Computed values

We ran r²SCAN+rVV10 on the band of the antisymmetric C-H stretch of CH2 bonded to C and S (mixed with the antisymmetric C-H stretch of CH3 bonded to C; one mode per cell) at the reacting site after the step EtSH → SEt* + H* (EtSH dissociates at a bond to H) on bare (0001)-oriented Ru (in-plane cell area of 1.0 nm²) (remark: not checked against measurements; the product may have lower forms) and found that its I$_{IR}$ per cell (E ⊥ surface) is 0.1 km/mol.
We ran r²SCAN on wurtzite GaN with Y on 33.3% of the cation sites ((0001) film at 0% biaxial strain, one quasi-random Ga32Y16N48 cell) (remark: the same calculation in r2SCAN+rVV10 missed its lab check) and found that its in-plane optical dielectric constant (perpendicular to c) is 5.99 and its electronic dielectric constant along [0001] is 6.03.
When body-centered cubic Ta is calculated with r²SCAN + SOC (remark: not checked against measurements), the ρ₀λ product (constant mean free path approximation) is 4.36 ×10⁻¹⁶ Ω m².
We ran ωB97M-V/SMD//B3LYP-D4 on the intermediate that forms as the OH⁻ ion splits the Si–O bond of an aqueous Si(OSiH$_3$)$_2$Cl-OSiH$_3$ cluster used to model SiO$_2$ (3 further explicit waters, etchant at 1 mol/L, associative path; at this point: adduct) and found that its WBI(Si–O_leaving) is 0.55, its intrinsic atomic orbital (IAO) charge on the Si center is 1.72 e and its IAO charge q(O) of the leaving atom is -1.00 e.
When randomly located silicon vacancy defects (V_Si) in Cr$_3$Si in Pm$\bar{3}$n (c = 6.2/100 per lattice site, or 25% relative to Si sites only) is calculated with PBEsol, the electronic density of states at the Fermi energy, N(E$_F$) is 0.65 states/(eV atom).
When C on N's site in a stack of monoclinic HfO$_2$(010) between TiN(001) electrodes with 3.7 more O per nm² (at interface 1, in the electrode monolayer next to the oxide, with 5 Ti–defect bonds, 9.4×10¹³ cm⁻²) is calculated with HSE06 (remark: one site in one model), the carbon Bader charge is -1.79 e.
When H/AuAl$_2$(110) (fluorite structure, 1 adatom/cell) (surface unit cell of area 153 Å²) is calculated with r²SCAN (remark: the bare face reconstructs in this cell), the average Al–H bond length between deposited atoms and the substrate is 1.79 Å.
When the reaction O-[C4H12NSi]* + Ru(acac)3 → O-Ru(acac)2* + [C4H12NSi]acac (Ru(acac)3 = tris(acetylacetonato)ruthenium) at a full inhibitor layer of bis(dimethylamino)dimethylsilane (bound by SiMe2(NMe2)2 + H* → SiC4H12N* + C2H7N; 0.7 per nm²) on methylated amorphous SiO$_2$ with 2.8 × 10¹⁴ Si-CH$_3$/cm² and 1.4 × 10¹⁴ OH/cm² (SiOCH model) (surface cell area 1.45 nm², p = 10 Pa) is calculated with transition-state theory on HSE06-D3(BJ)//r²SCAN+rVV10 (remark: not checked against measurements; a higher saddle may lie on the way; crowded by its periodic images; one patch of a glass that a learned potential made; the slab may have a lower form; with estimated vibrations), the log10(k/s⁻¹) from the adsorbed state at 250 °C is -26.8.
When the reaction C2H2* → CHC* + H* on Ir(111) is calculated with r²SCAN+rVV10//rev-vdW-DF2 (remark: the same calculation in rev-vdW-DF2 missed its lab check), the barrier height from the adsorbed reactant to the transition state is 1.27 eV and the apparent activation energy relative to the gas-phase reactant is -2.11 eV.
When substitutional Cl (Cl_Si) in the off-centre configuration in YSi in Cmcm is calculated with LAK + defect scattering theory (remark: not checked against measurements), the Tr(Δρ$_0$)/(3c) (c → 0) is 39.5 μΩ cm per at.%.
When a surface Mo atom (bonded to H and 10 Mo; level with the adsorbate-free surface's top heavy atom; one of 4 alike) beside reacted SiH2I2 (split into Si (on Mo), 2 × H (on Mo) and 2 × I (on Mo)) on adsorbate-free Mo (110) facet (surface coverage 0.89 nm⁻²) is calculated with r²SCAN ΔSCF on r²SCAN+rVV10 geometries (remark: its lab check passed, but had no case like this; other products may be lower), the Mo 3d5/2 XPS peak position on a Fermi-referenced binding-energy scale calibrated with one measured line is 227.74 eV, the E$_B$(Mo 3d5/2) − E$_B$(substrate Mo 3d5/2) is -0.16 eV, the initial-state term of ΔE$_B$(Mo 3d5/2) relative to the substrate line is -0.09 eV and the Mo 3d5/2 XPS shift due to final-state effects, measured from the substrate's own peak is -0.07 eV.
We ran RPBE//rev-vdW-DF2 on the reaction Ti(N(CH3)2)2(NH2)* → Ti(N(CH3)2)(NH2)* + N(CH3)2* on N/Ti-terminated TiN(100) and found that its barrier height from the adsorbed reactant to the transition state is 1.45 eV.
When an F atom (bonded to C; one of 4 alike) of intact adsorbed hexafluoroacetylacetone (enol) on clean α-Al$_2$O$_3$(0001) slab (surface coverage 0.73 nm⁻²) is calculated with r²SCAN on r²SCAN+rVV10 geometries (remark: at best metastable, as a reacted form is lower; a bond of the surface opens), the Bader effective charge of fluorine in the ground state is -0.65 e, the final-state Bader charge of F, including the core-hole charge is 0.07 e, the Bader electrons gained by the adsorbate upon core-hole creation (overestimates the charge transfer) is 0.14 and the CLS_max − CLS_min for F 1s over like atoms (initial state) is 0.10 eV.
When the reaction [C5H5N]H* + HfCl4 → [C5H5N]HfCl3* + HCl at a full inhibitor layer of pyridine (bound by pyridine + H* → C5H6N*; 1.4 per nm²), less one molecule per cell, on amorphous TiO2 with 4.1 OH per nm² (1.46 nm² cell) is calculated with r²SCAN+rVV10 (remark: not checked against measurements; one patch of a glass that a learned potential made), the ΔE$_{TS}$ (vs. separated reactants) is 0.49 eV, the ΔE‡ (from the adsorbed state) is 2.89 eV and the reaction energy to the fully separated products, referenced to the separated reactants is -0.12 eV.
When an F atom (bonded to Si of the surface) of reacted hexafluorobutadiene (split into C4F5 (on Ni and Si) and F (on Si)) on clean NiSi(010) slab (Miller indices referred to the Pnma cell with b shortest) (surface coverage 0.89 nm⁻²) is calculated with r²SCAN ΔSCF on r²SCAN+rVV10 geometries (remark: not checked against measurements; the thin slab distorts; the surface is metastable, as it has a lower form; other products may be lower), the F 1s binding energy shift relative to F bonded to C in gas-phase C$_4$F$_6$ (1.35 Å from its heavy neighbor), with the adsorbate-free surface's work function added is -4.02 eV, the initial-state part of the F 1s shift (relative to F bonded to C in gaseous C4F6, 1.35 Å from its heavy neighbour, after adding the adsorbate-free surface's work function) is -1.28 eV and the final-state (screening) part of the F 1s shift (relative to F bonded to C in gaseous C4F6, 1.35 Å from its heavy neighbour, after adding the adsorbate-free surface's work function) is -2.74 eV.
When the dissociation of adsorbed CH$_3$N into adsorbed CH$_2$N and H on the Al/Sc-terminated Al$_3$Sc(111) surface is calculated with harmonic transition-state theory on rev-vdW-DF2 (remark: this method missed its lab check on barriers), the lg(k$_{fwd}$/s⁻¹) at 200 °C is 4.4, the lg(k$_{fwd}$/s⁻¹) at 300 °C is 5.9, the lg(k$_{fwd}$/s⁻¹) at 400 °C is 7.0 and the log10 of the reverse rate constant in s⁻¹ at 300 °C, per site at unit coverages is 10.2.
When an NbOI2-type monolayer of NbOCl2 (at +2% strain along the metal-oxygen chain axis with the other axis held, relaxed from a polar start) is calculated with PBEsol with spin-orbit coupling (remark: not checked against measurements), the E$_{VBM}$(S) − E$_{vac}$ (top side) is -5.893 eV and the E$_{CBM}$(Y) − E$_{vac}$ (top side) is -4.955 eV.
We ran r²SCAN ΔSCF on r²SCAN+rVV10 geometries on a C atom (in C9H10O2Ru; bonded to 2 H, C and Ru) of reacted RuCpEt(CO)2 (inserted into a surface Si-N bond) on a-Si$_3$N$_4$ with 4.3 NH$_2$ sites and 4.3 NH sites per nm² of surface (surface coverage 0.86 nm⁻²) (remark: not checked against measurements; one small patch, and a learned potential made the glass; the surface is metastable, as it has a lower form; other products may be lower) and found that its core-level C 1s binding-energy shift (relative to C bonded to 2 H, C and Ru in gaseous RuCpEt(CO)2) is -2.08 eV, its initial-state part of the C 1s shift (relative to C bonded to 2 H, C and Ru in gaseous RuCpEt(CO)2) is -1.23 eV and its final-state (screening) part of the C 1s shift (relative to C bonded to 2 H, C and Ru in gaseous RuCpEt(CO)2) is -0.85 eV.
We ran r²SCAN on an In atom (bonded to 5 O; 3.46 Å from the defect) at an O vacancy (charge +2; the missing O was bonded to 2 In and 1 Zn; nearest metals In at 2.6 Å, In at 2.6 Å, Zn at 2.9 Å, Ga at 3.1 Å and In at 3.5 Å) in amorphous In-Ga-Zn-O (In:Ga:Zn = 3:1:1) (remark: not checked against measurements; a learned potential made the glass; includes a lasting rearrangement of the glass; without the cell's charged background, about 0.2 eV higher per unit of positive charge; with the core hole its sign may differ) and found that its In 1s XPS binding energy shift (initial-state approximation) referenced to the mean of all In sites in the defect-free film is 0.12 eV and its In 1s BE shift (initial state only, same atom, defective minus pristine) is -0.16 eV.
We ran PBEsol on rescaled r²SCAN geometries on a free-standing 1.33 nm thick (100) film of Rh in Fm-3m (7 atomic layers) (remark: not checked against measurements) and found that its per-atom excess energy E$_{exc}$ vs. bulk (0 K) is 0.356 eV/atom and its (E − E$_{bulk}$)/A at 0 K (A the nominal surface area) is 2.79 J/m².
We ran r²SCAN+rVV10 on La/P co-substituted anatase TiO$_2$ with 1 La and 1 P on the Ti sublattice per 8 f.u. (lowest-energy configuration found, zero stress, space group P1) (remark: not checked against measurements; the anatase cell is probably only metastable; the anatase cell is partly reconstructed) and found that its ⟨Ti–X⟩ bond length is 1.905 Å, its effective number of neighbours coordinating titanium is 5, its ⟨La–X⟩ bond length is 2.429 Å, its effective number of neighbours coordinating lanthanum is 6, its ⟨P–X⟩ bond length is 1.537 Å and its effective number of neighbours coordinating phosphorus is 4.
We ran HSE06 on hydrogen interstitial near the heterointerface of an amorphous Hf$_{0.5}$Zr$_{0.5}$O$_2$ film on amorphous SiO$_2$ (distance to interface 1 = 4.5 Å, in a-Hf$_{0.5}$Zr$_{0.5}$O$_2$, CN(O) = 1 at q = +2, CN(Hf) = 1 and CN(Zr) = 1 at q = -2) (remark: one site in one model; the H stays a proton, with its electrons on the stack's own atoms) and found that its net spin moment, q = 0 is 1 μB, its shortest interatomic distance from the H atom to a bonded neighbour, O, charge state 0 is 0.962 Å, its intrinsic atomic orbital (IAO) partial charge of H in charge state 0 is 0.40 e and its maximum Hirshfeld spin moment on a single atom (Zr), charge state 0 is 0.41 μB.
We ran ωB97M-V/SMD//B3LYP-D4 on the aqueous cleavage of the Si-O bond of SiF3-OSi(NH2)3 (a cluster model of silicon oxynitride) by HF (3 further explicit waters, etchant at 1 mol/L, an alternative to the lowest path found, associative path) (remark: this method missed its lab check) and found that its Gibbs free energy of activation ΔG‡ at 25 °C for the greatest climb from the reactants or any previously reached minimum is 35.2 kJ/mol.
When BC adsorbed on Al-terminated Al3Ta(110) is calculated with RPBE//rev-vdW-DF2 (remark: the same calculation in rev-vdW-DF2 missed its lab check), the formation energy relative to BH$_3$(g), CH$_4$(g) and H$_2$(g) is 1.99 eV.